## adsorbate-free Cu(111), C atom (bonded to 3 H and C; 3.5 Å above the adsorbate-free surface's top heavy atom; one of 3 alike) of intact adsorbed Si(OEt)4, 0.67 nm⁻² coverage
PBEsol ΔSCF on r2SCAN+rVV10 geometries results
remark: its lab check passed, but had no case like this
C 1s binding energy (referenced to the Fermi level, calibrated to one measured line): 285.03 eV

## sulfur in-diffusion at Ti(0001), 1.9 × 10¹⁴ S atoms/cm², migration from the most favorable site no deeper than 2.15 Å to the most favorable one 2.15–4.3 Å deep
RPBE + harmonic transition-state theory on rescaled rev-vdW-DF2 geometries and vibrations results
remark: not checked against measurements; magnetic, but relaxed without spin
log10 of the rate coefficient in 1/s at 200 °C: -1.7
log10 of the rate coefficient in 1/s at 300 °C: 0.8
log10 of the rate coefficient in 1/s at 400 °C: 2.6

## zinc-blende GaP in F-43m, cubic, H<sub>i</sub>-Te<sub>P</sub> associate, charge +1, spin 1/2, about Cs symmetry, nucleus: Ga with 4 P at 2.36 to 2.62 Å, with the most spin
DD-PBE0 on HSE06 geometries results
remark: this charge is never the stable one
Voronoi spin population of the atom: 0.240 electrons

## surface reaction MoO<sub>2</sub>* → MoO* + O* over Si-terminated Mo<sub>3</sub>Si(110) with a preadsorbed O density of 11.8 per nm², in-plane cell area 1.35 nm²
r2SCAN+rVV10//rev-vdW-DF2 results
remark: the same calculation in rev-vdW-DF2 missed its lab check on clean surfaces' barriers; the surface itself rearranges; the layer rearranges into a higher form than its reference, and a lower one may exist; the layer has a lower arrangement that the search missed
E<sub>TS</sub> − E<sub>IS</sub>, with the adsorbed reactant as initial state: 1.36 eV

## SiO<sub>2</sub>-covered Si(001) (model #3), Si atom (bonded to 1 H at 1.48 Å and 3 Si at 2.32 to 2.33 Å; bonded to the added H; 2.0 Å into the Si from the interface) at a Si vacancy with added 2 H (charge 0; 3.4 Å into the Si from the interface) in a stack
r2SCAN ΔSCF on HSE06 geometries results
remark: atoms' shifts narrowly missed their lab check; one small model of the interface; the frozen core made Si's shifts 12% too large in test molecules
Si 2p chemical shift relative to the same atom in the absence of the defect: 0.01 eV

## amorphous indium-zinc oxide (1:5 In:Zn), H atom (neighbours Zn at 1.79 Å (which has 3 O), Zn at 1.82 Å (3 O), Zn at 2.00 Å (3 O); nearest O at 2.69 and 2.77 Å) at an O vacancy holding one H (charge -1; as H on metal; the missing O was bonded to 1 In and 3 Zn; nearest metals Zn at 1.8 Å, Zn at 2.0 Å, Zn at 2.2 Å, In at 2.7 Å and Zn at 3.0 Å)
LAK on r2SCAN geometries results
remark: such values missed their lab check, which had only other elements; a learned potential made the glass; it may ionize in a larger cell; metals trap two of the electrons, and in HSE06 such forms are almost never as stable as charge +1; includes a lasting rearrangement of the glass
C_Q(²H): -0.032 MHz
electric-field-gradient (EFG) asymmetry η: 0.19

## amorphous 1:1:4 indium-gallium-zinc oxide, metal with a share of the trapped electrons at an O vacancy (charge 0)
HSE06 on r2SCAN geometries results
remark: such values missed their lab check; a learned potential made the glass
site-averaged magnitude of the ⁶⁷Zn NMR quadrupolar coupling C_Q (22 such Zn sites): 20.0 MHz
smallest absolute ⁶⁷Zn NQCC (C_Q) of 22 sites with Zn in that position: 5.3 MHz
largest absolute ⁶⁷Zn NQCC (C_Q) of 22 sites with Zn in that position: 40.2 MHz
1σ scatter of absolute ⁶⁷Zn C_Q values over 22 sites occupied by Zn: 9.2 MHz

## short-circuited Al(111)/wurtzite Al<sub>0.67</sub>Sc<sub>0.33</sub>N(0001)/Al(111) capacitor, 8 cation planes thick, ordered alloy with zigzag chains of the rarer cation, fcc Al strained to fit the film, abrupt single-domain model, polarized from bottom to top, with one N vacancy in the layer of cation plane 7 from the bottom, one per 55 Å², neutral cell, planes counted from the interface that the polarization points away from
r2SCAN+rVV10 results
remark: not checked against measurements; an electrode reconstructed
average cation Bader charge in cation layer 1: 2.22 e
average cation Bader charge in cation layer 2: 2.23 e
average cation Bader charge in cation layer 3: 2.23 e
average cation Bader charge in cation layer 4: 2.23 e
average cation Bader charge in cation layer 5: 2.23 e
average cation Bader charge in cation layer 6: 2.21 e

## Co adatom on Pt(100)
r2SCAN+rVV10 results
remark: this method missed its lab check on metal adatoms
adsorption energy relative to the free atom (negative = bound): -5.105 eV

## bixbyite In<sub>2</sub>O<sub>3</sub> in Ia-3, cubic, O<sub>i</sub>-Ti<sub>In</sub> associate, charge -1, C1 symmetry, local vibrational mode: the 2nd highest of 4, mostly of atoms other than the defect's O
DFT (r2SCAN) results
remark: its lab check passed, but had no case like this
Δω<sub>harm</sub> (¹⁶O → ¹⁸O at the defect O): -2.6 cm⁻¹

## layered hexagonal phase of AlN with hafnium on 6.25% of the cation sites and a compensating cation-vacancy concentration of 2.08% of those sites, constrained to stay flat, in-plane lattice fixed to that of wurtzite (0001) at -1% biaxial strain, one Al<sub>44</sub>Hf<sub>3</sub>N<sub>48</sub> special quasirandom structure
HSE06 on r2SCAN+rVV10 geometries results
remark: not checked against measurements
energy relative to the wurtzite film: 421.0 meV per formula unit

## hydroxylated α-Al<sub>2</sub>O<sub>3</sub>(0001) with a bridging OH density of 15.3 nm⁻², band of the O-H stretch of hydrogen-bonded OH bonded to two Al (the lower in wavenumber of 2 such; one mode per cell) at the reacting site after the step O-SiMe3* + ZnEt2 → O-ZnEt* + SiMe3Et (earlier: SiMe3(NMe2) binds at O-H and loses NMe2 as HNMe2), in-plane cell area of 1.4 nm²
DFT (PBEsol) results
remark: not checked against measurements; another conformer than in r2SCAN+rVV10; the product may have lower forms; rough, from few k-points
absolute IR intensity A per cell (E ∥ surface, both directions summed): 910 km/mol

## clean NiAl(110), C atom (in a molecule with no bond to the surface; bonded to 3 H and N; C-N 1.45 Å; one of 2 alike) of intact adsorbed Ta(NMe2)5, 1.08 nm⁻² coverage
PBEsol ΔSCF on r2SCAN+rVV10 geometries results
remark: its lab check passed, but had no case like this; the hole is probably overscreened in this small cell; a charge-transfer final state, so the main line may lie higher
C 1s binding energy (referenced to the Fermi level, calibrated to one measured line): 286.44 eV

## gas-phase dissociative ionization e⁻ + B(SMe)3 → B(SMe)2 + SMe⁺ (rearranged) + 2 e⁻
CCSD(T)//ωB97X-D3(BJ) results
remark: not checked against measurements
reaction threshold energy from thermochemistry at 0 K: 12.11 eV

## interstitial Cu atom in the vicinity of the a-Al<sub>2</sub>O<sub>3</sub>/a-InGaZnO<sub>4</sub> interface, host a-InGaZnO<sub>4</sub>, depth from interface 1: 1.2 Å, bonded neighbors: 4 O at q = +3, 3 O at q = +1
TASK results
remark: one site in one model; not converged with the cell's size
Hubbard U of the defect level, U_eff, with q = +2 as the middle charge state: 1.87 eV

## gaseous SeMe2, name: dimethylselenium
binary-encounter-Bethe (BEB) theory on G0W0 levels//ωB97X-D3(BJ) results
remark: not checked against measurements
total cross section for ionization by electron impact at 10 eV: 0.480 Å²
total cross section for ionization by electron impact at 12 eV: 1.14 Å²
total cross section for ionization by electron impact at 15 eV: 2.44 Å²
total cross section for ionization by electron impact at 20 eV: 5.07 Å²
total cross section for ionization by electron impact at 30 eV: 8.56 Å²
total cross section for ionization by electron impact at 50 eV: 11.0 Å²

## bilayer of H-MoSeTe (Te-Mo-Se from the bottom) on H-MoSeTe (Se-Mo-Te from the bottom) sliding from AbA BcB to AbA CaC stacking, anion positions in capital letters, lowest atomic plane first
rev-vdW-DF2 results
remark: not checked against measurements; sensitive to the choice of valence shells
interlayer binding energy per unit area: 22.20 meV/Å^2
sliding barrier ΔE: 17.59 meV per unit cell
sliding energy barrier per unit area: 1.748 meV/Å^2
maximum interlayer shear stress: 448 MPa

## a-Y<sub>2</sub>Si<sub>2</sub>O<sub>7</sub>, reaction Si-O + NH3 → Si-NH2 + H-O of one molecule with one Si-O bond, for one representative 1.67 Å Si–O bond, attacked Si coordinated by 4 O, leaving O by 2 Si, Si–O–Si angle 123°
PBE0-D3(BJ) on r2SCAN+rVV10 geometries results
remark: not checked against measurements; a learned potential made the glass; other bonds change too; the search is unsure in glasses with a metal
energy of the unreacted molecule adjacent to the bond vs. the isolated molecule and guest-free glass: 1.98 eV

## Ru in P63/mmc, Si-Si pair (Si on Ru's site), 96-site supercell, 2.84 Å apart, on lattice sites 2.65 Å apart, sharing 4 host neighbours
RPBE on rescaled r2SCAN geometries results
remark: the same calculation in r2SCAN missed its lab check on indium's pairs in Cu and Ag; the interaction reaches far, so further shells and periodic images may matter; may not be converged with the k-mesh
binding energy (positive for attraction): -0.003 eV

## amorphous gallium-zinc oxide (5:1 Ga:Zn), 102 O atoms, quenched, defect-free, sample ID 6
LAK on r2SCAN geometries results
remark: such values missed their lab check; a learned potential made the glass
average magnitude of the ¹⁷O quadrupole coupling constant C_Q over all O atoms: 4.82 MHz
average absolute nuclear quadrupole coupling constant (C_Q) of ¹⁷O for the 93 sites with 3-fold metal coordination: 4.95 MHz
average absolute nuclear quadrupole coupling constant (C_Q) of ¹⁷O for the 8 sites with 4-fold metal coordination: 3.17 MHz

## hexafluorobutadiene adsorbed on Ge(100)-(2×1), with one OH and one H on each dimer, and every OH on the same side of the row, coverage 0.78 per nm², reacted: C4HOF6 (with OH from the surface, on Ge)
RPBE-D3//r2SCAN+rVV10 results
remark: not checked against measurements; other products may be lower
E<sub>ads</sub> for reactive adsorption from the gas phase (negative if exothermic): -1.00 eV

## a-InGaZnO<sub>4</sub> model prepared by cooling at 3 K/ps, O atom (bonded to 1 Ga and 3 Zn; 3.00 Å from the defect) at an O vacancy holding one H (charge -1; as H on metal; the missing O was bonded to 2 In and 1 Zn; nearest metals In at 1.8 Å, In at 1.9 Å, Zn at 2.2 Å, Ga at 3.3 Å and Zn at 3.5 Å)
HSE06 on r2SCAN geometries results
remark: such values missed their lab check; a learned potential made the glass; it may ionize in a larger cell; metals trap two of the electrons, and in HSE06 such forms are almost never as stable as charge +1
¹⁷O quadrupole coupling C_Q (eQV_zz/h): -3.22 MHz

## SF6 adsorbed on Si0.5Ge0.5(100), with OH on each dimer's Si and H on its Ge, on alternate sides of the row, coverage 0.82 per nm², intact
RPBE-D3//r2SCAN+rVV10 results
remark: not checked against measurements; one random arrangement of the alloy; at best metastable, as a reacted form is lower in r2SCAN+rVV10
E<sub>ad</sub> (negative values indicate attraction to the surface): -0.18 eV

## the product complex of the gas-phase reaction MoH2Cp2 + SiH(NH2)3 → MoH3Cp + Si(NH2)3(cyclo[CHCHCHCHCH]), singlet; second reactant: a molecular model of a hydride on nitride; surface modeled: silicon nitride
PBE0-D3(BJ)//ωB97X-D3(BJ) results
remark: not checked against measurements
ΔH(298 K) relative to separated reactants: 53.0 kJ mol⁻¹